Crystal	Space group	System	Functional	Remark	Result	experimental value
TiNi6Ge6	P6/mmm	(10-11) surface, 7.5 Å film	PBEsol	-	density of states within about 0.2 eV of the Fermi level 0.828 states/eV per atom; largest spin moment on one atom 0.000 μB	-
Ni2P2O7	C2/m	neutral oxygen-site vacancy (VO) (site 3 of 3), 33 atoms per supercell, pure elements as reference	r2SCAN	not the ground state	defect formation energy 4.3 eV	-
ordered MoS1.2Se0.8	Cm	nanosheet, layer number N = 1	rVV10	-	electron affinity 4.3 eV	-
Sn3Ge3Si	P1	neutral Si vacancy (site 1 of 2), 42-atom cell	LDA	-	density of states within about 0.4 eV of the Fermi level 0.178 states/eV per atom	-
Ta4Al2CN	P-3m1	(11-20) surface, 6.0 Å film	LDA	-	density of states within about 0.2 eV of the Fermi level 0.649 states/eV per atom	-
MgYAl4	P-3m1	tin at the magnesium position (SnMg), substitution level 1/6	r2SCAN+SOC	-	substitution energy 0.6 eV	-
Mg4Zn4S7Se	P3m1	neutral zinc-site vacancy (VZn) (site 3 of 4), calculated in a cell of 48 atoms	r2SCAN	-	mean outward shift of the defect site's first shell of neighbours 0.124 Å; largest shift of a host atom 0.179 Å	-
CaHgBr2	R-3m	(11-20)-oriented surface, 4.1 Å thick film	HSE06	-	electron affinity 2.2 eV	-
RuPdZnGa	F-43m	(110)-oriented surface, 6.4 Å thick film	HSE06	-	work function 4.7 eV	-
ScInAl	-	(11-20) slab, thickness ≈ 14 Å, Mg substituted for the outermost Al	r2SCAN	-	work function 4.2 eV	-
β-WSi2	-	copper at the silicon position (CuSi), substitution level 1/18	WC	doubtful: it includes the strain energy of another functional's geometry	substitution energy 0.0 eV	-
X1-La2SiO5	-	niobium at the silicon position (NbSi), substitution level 1/4	DSH	doubtful	calculated widest gap near the Fermi level 3.309 eV	La2SiO5 (P21/c): optical gap 4.94 eV (undoped, indirect Tauc plot, diffuse reflectance)
TiNiCu2	P2_1/m	-	MS0	doubtful: it includes the strain energy of another functional's geometry	energy of formation -0.2 eV/atom	-
Ge7Si5C4	P1	B substituting for C (site 1 of 4), 1 in 8	r2SCAN	-	substitution energy -1.5 eV	-
Pt2Al3	P-3m1	zinc at the platinum position (ZnPt), doped with 8.33% zinc	r2SCAN	-	density of states within about 0.4 eV of the Fermi level 0.174 states/eV per atom	-
Hf5Al11	P4mm	neutral hydrogen interstitial (H(i)), calculated in a cell of 32 atoms	vdW-DF3-opt1	-	density of states within about 0.4 eV of the Fermi level 0.355 states/eV per atom	-
ordered CsBr0.6I0.4	C2/m	neutral fluorine interstitial (F(i)), calculated in a cell of 30 atoms	HSE06	doubtful: the k-mesh, or the interpolation on it, may be too coarse	calculated widest gap near the Fermi level 4.835 eV	-
Y4Au5In	P4/mmm	-	r2SCAN	-	energy of formation -0.8 eV/atom	-
Mg3ScPt12	P4/mmm	neutral scandium-on-magnesium antisite defect (ScMg) (site 1 of 2), 32 atoms per supercell, pure elements as reference	r2SCAN+SOC	doubtful: it includes the strain energy of another functional's geometry	defect formation energy -2.1 eV	-
Ba2CuO4	I4/mmm	-	rev-vdW-DF2	-	density of states within about 0.2 eV of the Fermi level 0.585 states/eV per atom	-
Sc8Te	P-62m	(10-10)-oriented surface, 7.2 Å thick film	PBEsol	-	calculated band gap 0.0 eV	-
PtAu2Cu4	I4/mmm	-	SOGGA	-	density of states within about 0.4 eV of the Fermi level 0.344 states/eV per atom	-
AgInSe2	R-3m	gold at the indium position (AuIn), substitution level 1/7	HSE06	doubtful: it includes the strain energy of another functional's geometry	substitution energy 1.4 eV	-
AgCuHgGeSe4	I-4	neutral silver-on-germanium antisite defect (AgGe), calculated in a cell of 32 atoms	HSE06	-	calculated widest gap near the Fermi level 0.217 eV; calculated gap between filled and empty levels 0.000 eV	-
Na2Li2SrP2	R-3m	-	SCAN+rVV10	-	calculated smallest direct gap 1.696 eV	-
ordered GaSe0.75S0.25	Pmc2_1	nanosheet, 2 monolayers	r2SCAN+D3(BJ)	-	cleavage energy 0.3 J/m2	-
BaAgF5	P-1	-	r2SCAN	doubtful	hole mass (harmonic mean over directions) 6.998 m_e	-
Nb4CrSi3	I4/mcm	(101)-oriented surface, 8.8 Å thick film	r2SCAN	-	density of states within about 0.2 eV of the Fermi level 0.616 states/eV per atom	-
PtSbTe	P213	Sn substituting for Pt, 1 in 8	PBEsol	-	density of states within about 0.4 eV of the Fermi level 0.432 states/eV per atom	-
La3YSn4	Cm	-	MACE-MPA-0 (machine-learned potential)	-	transverse speed of sound in a polycrystal 2.007 km/s; elastic Debye temperature 211.8 K	-
GdFe5	P6/mmm	neutral iron-site vacancy (VFe) (6-fold site), calculated in a cell of 36 atoms	r2SCAN	-	density of states within about 0.4 eV of the Fermi level 0.744 states/eV per atom; spin polarisation near the Fermi level -54.72 %; net spin moment of the cell 24.34 μB; largest spin moment on one atom 7.107 μB	-
alpha-Zn3BPO7	-	selenium at the oxygen position (SeO) (site 1 of 9), substitution level 1/28	r2SCAN+D3(BJ)-ATM	-	substitution energy 3.9 eV	-